Calculations on monoclinic AuAg$_2$Pd$_6$Lu$_3$ in C2/m, monoclinic with r2SCAN yield an E$_f$ of -0.8 eV atom⁻¹.